Task: estimate the HSE06 result for P on Ga's site in zinc-blende GaP (space group F-43m) (net spin 1 μB at charge +1 and 0 μB at charge 0) (remark: one vibration describes it poorly; from an extrapolated curve; such values missed their lab check).
Answer: HR factor, q = +1, starting at the q = 0 geometry 57

Q: What does r2SCAN+rVV10 give for the reaction W-O + H2S → W-SH + H-O of one molecule with one W-O bond in amorphous-phase WO3 (at one 2.02 Å bond picked as typical, with the attacked W bonded to 5 O, and the leaving O to 2 W at an angle of 170° to the bond, at the transition state) (remark: a learned potential made the glass; its cells are open ones, with large voids; the attacked bond doesn't fully break)?
A: The W(attacked)–O(leaving) distance is 2.42 angstrom, the W–S distance (attacked atom to the molecule's S) is 2.58 angstrom, the S(molecule)–H(transferred) distance is 1.87 angstrom and the leaving O–transferred H separation is 1.07 angstrom.

Task: estimate the harmonic transition-state theory on r2SCAN+rVV10//rev-vdW-DF2 result for the dissociation of adsorbed HCHO into adsorbed CH2 and O on CH2CHCH2-precovered Ru(0001) (2.9 CH2CHCH2 per nm²) (1.02 nm² cell) (remark: the same calculation in rev-vdW-DF2 missed its lab check on clean surfaces' barriers).
Answer: log10(kf/s⁻¹) at 200 °C 2.2, log10(kf/s⁻¹) at 300 °C 4.1, log10(kf/s⁻¹) at 400 °C 5.5 and log10 of the reverse reaction rate per site in s⁻¹ at unit coverages and 300 °C -5.7

Task: estimate the r2SCAN+rVV10 result for vacancy-compensated Ba-doped Pca2₁ Hf0.5Zr0.5O2, Ba on 3.12% of cation sites and vacancies on 1.56% of O sites (clamped to the polar phase's (111) plane at -1% biaxial strain, in its own lowest orientation, one quasi-random Zr16Hf15BaO63 cell).
Answer: effective coordination number (ECN) of Ba 7.0, average length of bonds to Ba 2.588 angstrom, effective coordination number (ECN) of Hf 6.7, average length of bonds to Hf 2.122 angstrom, effective coordination number (ECN) of Zr 6.6 and average length of bonds to Zr 2.137 angstrom

Task: estimate the rev-vdW-DF2 result for the reaction CH3CH2OH* → CH3CHOH* + H* on Mo(110) precovered with 10.7 CO per nm² (1.12 nm² cell) (remark: this method missed its lab check on clean surfaces' barriers; includes a transfer of charge that depends on the cell, and is probably overstated).
Answer: reverse activation energy relative to the separately adsorbed products 1.11 eV

Q: What does HSE06 give for N on O's site with added H near the interface of amorphous Al2O3 on β-Ga2O3(-201) (3.3 Å into the β-Ga2O3 from interface 1) (remark: one site in one model; an unsure charge correction; the passivant doesn't stay bonded at the defect; its depth differs with its charge; not checked against measurements)?
A: The binding energy with respect to atomic H (positive = exothermic binding), q = +4 → +4 is 4.10 eV.

Q: What does binary-encounter-Bethe (BEB) theory on G0W0 levels//ωB97X-D3(BJ) give for gaseous c-C5F10 (name: decafluorocyclopentane) (remark: not checked against measurements)?
A: The total electron-impact ionization cross section Q_ion(15 eV) is 0.135 Å², the total electron-impact ionization cross section Q_ion(20 eV) is 1.70 Å², the total electron-impact ionization cross section Q_ion(30 eV) is 7.00 Å², the total electron-impact ionization cross section Q_ion(50 eV) is 13.6 Å², the total electron-impact ionization cross section Q_ion(70 eV) is 16.5 Å² and the total electron-impact ionization cross section Q_ion(100 eV) is 18.1 Å².

Task: estimate the PBE0-D3(BJ)/SMD//B3LYP-D4 with 12 explicit outer waters result for the solution-phase equilibrium [TaO(C6H4O2)(OH)2(H2O)]⁻ ⇄ [TaO(C6H4O2)(OH)3]²⁻ + H⁺ (solvent: water) (ligand, in any protonation state: catecholate) (remark: the same calculation in ωB97M-V/SMD missed its lab check; the method's mean absolute error on like measurements is 2.2 log units).
Answer: negative base-10 logarithm of the acid dissociation constant at 25 °C 6.9